Computed values

Compound, Symmetry, Case, Theory, Remark, Result
Mg3RuPd2Sn3(10-10), P-62m, film thickness 13.1 Å, DFT (PBEsol), -, electronic DOS in a window of about ±0.2 eV centered on the Fermi energy 0.568 states/eV per atom
MgZrPtPd, F-43m, "(110) surface, 9.2 Å film", r2SCAN+D3(BJ)+SOC, doubtful, electronic DOS in a window of about ±0.2 eV centered on the Fermi energy 0.593 states/eV per atom
NiB4, R-3m, "(11-20) surface, 5.8 Å film", DFT (r2SCAN), -, electronic DOS in a window of about ±0.2 eV centered on the Fermi energy 0.121 states/eV per atom
tetratantalum hafnium pentacarbide, I4/m, -, r2SCAN+SOC, -, electronic DOS in a window of about ±0.2 eV centered on the Fermi energy 0.277 states/eV per atom
ZrCu3, P63/mmc, -, HISS, -, electronic DOS in a window of about ±0.2 eV centered on the Fermi energy 0.575 states/eV per atom
Hf3MnIr2(110), P4/mmm, film thickness 9.2 Å, DFT (PBEsol), -, electronic DOS in a window of about ±0.2 eV centered on the Fermi energy 0.621 states/eV per atom; DOS spin polarization near E_F -42.31 %; maximum site-projected spin moment 2.269 Bohr magnetons
V4C3, R-3m, -, DFT (r2SCAN), -, electronic DOS in a window of about ±0.2 eV centered on the Fermi energy 0.465 states/eV per atom
K2NiF4-type Sr2CrO4(001), -, film thickness 18.8 Å, DFT (r2SCAN), -, electronic DOS in a window of about ±0.2 eV centered on the Fermi energy 0.440 states/eV per atom; DOS spin polarization near E_F 100 %; maximum site-projected spin moment 1.992 Bohr magnetons
Ti2TaAl3(010), Cmmm, film thickness 5.9 Å, r2SCAN+SOC, -, electronic DOS in a window of about ±0.2 eV centered on the Fermi energy 0.913 states/eV per atom
MnP-type vanadium(II) sulfide(010), -, film thickness 6.3 Å, hybrid DFT (HSE06), -, electronic DOS in a window of about ±0.2 eV centered on the Fermi energy 0.455 states/eV per atom
Mg6RhAg2(10-10), P-3m1, film thickness 8.0 Å, r2SCAN+SOC, doubtful, electronic DOS in a window of about ±0.2 eV centered on the Fermi energy 0.454 states/eV per atom
BaMg, -, "slab cut parallel to the (101) plane, ~12 Å thick, outermost Ba replaced by Ca", DFT (PBEsol), -, electronic DOS in a window of about ±0.2 eV centered on the Fermi energy 0.949 states/eV per atom
ScZrP2, P4/mmm, -, HSE12s, -, electronic DOS in a window of about ±0.2 eV centered on the Fermi energy 0.282 states/eV per atom; mean Fermi speed 8.582 10⁵ m/s
Au5Zn2Al2(001), C2/m, film thickness 10.4 Å, DFT (PBEsol), -, electronic DOS in a window of about ±0.2 eV centered on the Fermi energy 0.255 states/eV per atom
ReB2-type tungsten diboride(10-10), P63/mmc, film thickness 5.0 Å, DFT (PBEsol), -, electronic DOS in a window of about ±0.2 eV centered on the Fermi energy 0.471 states/eV per atom
Sr2Ni3, P-3m1, "(10-10) surface, 7.0 Å film", hybrid DFT (HSE06), -, electronic DOS in a window of about ±0.2 eV centered on the Fermi energy 0.476 states/eV per atom; DOS spin polarization near E_F -16.92 %; maximum site-projected spin moment 0.938 Bohr magnetons